Simulation summary

- Ga4N3P (space group Pmn21), neutral Li interstitial, 32-atom cell, from the pure elements: r2SCAN meta-GGA formation energy 1.65 eV
- TiV(001) surface (space group P4/nmm, no. 129), 12.9 Å film: r2SCAN+D3(BJ) surface energy 2.00 J/m²
- SrAu₂Ga (space group P6₃/mmc, no. 194), Cd_Au defect, 1 in 16: r2SCAN+SOC (remark: doubtful: it includes the strain energy of another functional's geometry) substitution energy 0.58 eV
- YVO4 (space group I41/amd): MS1 calculated band gap 3.29 eV [lab value: band gap = 3.8 eV]
- Nb₂Se, atomically thin sheet: HSE06 hybrid DFT work function 3.96 eV
- Ca2Rh (space group I4/mcm), (101) surface, 11.5 Å film: HSE06 hybrid DFT work function 2.92 eV
- MoO₂Cl₂, N_O defect (site 2 of 2) in a sheet, 25% N: HSE06 hybrid DFT calculated widest gap near the Fermi level 2.210 eV, calculated gap between filled and empty levels 0.221 eV, net spin moment of the cell 1 μB, largest spin moment on one atom 0.449 μB
- ZrCo2P2 (space group P-3m1), (11-20) surface, 7.3 Å film: HSE06 hybrid DFT density of states within about 0.2 eV of the Fermi level 0.507 states/eV per atom
- Cu₂Bi₂O₂SSe (space group P4mm, no. 99), atomically thin sheet, 2 layers: r2SCAN+D3(BJ) cleavage energy 2.59 J/m²
- AgCd₂AlS₄ (space group I4̄2m, no. 121): DFT (PBEsol) bulk modulus 67 GPa
- LaPdIn (space group P31m, no. 157), neutral V_Pd defect (next to 6 In and 3 La), 27-atom cell, from the pure elements: PET-OMat-S (machine-learned potential) formation energy 1.56 eV
- Zn₅S₂SeTe₂ (space group I4̄m2, no. 119): DFT (PBEsol) volume 23.1 Å³ per atom
- Rb₂NiSb₂(100) surface (space group Cmcm, no. 63), 14.7 Å film: HISS+SOC electron affinity 2.32 eV
- Mg₄ZnGa(110) surface (space group P4/mmm, no. 123), 6.9 Å film: HSE06 hybrid DFT calculated band gap 0.00 eV
- CrRh₃ (space group P6₃/mmc, no. 194): PET-OMat-S (machine-learned potential) volume 13.4 Å³ per atom
- NdTe, (001)-oriented slab, about 10 Å thick, with Y for the outermost Nd: r2SCAN meta-GGA work function 2.93 eV